Crystal; Space group; Theory; Result; experimental value
NaNbN2; R-3m, No. 166; DFT-r2SCAN; E_f -0.99 eV/atom; -
tetragonal silicon disulfide; I-42d, No. 122; diffusion Monte Carlo on cohesion (with LDA's fixed nodes); cohesive energy E_coh from diffusion quantum Monte Carlo 4.28 eV/atom; SiS2 (Ibam): cohesive energy 4.21 eV per atom (heats of formation)
RhPtZn2; P4/mmm, No. 123; DFT-r2SCAN; atomic volume 13.7 Å^3/atom; -
Co2CuGe3; P21/c, No. 14; DFT-r2SCAN; atomic volume 13.4 Å^3/atom; -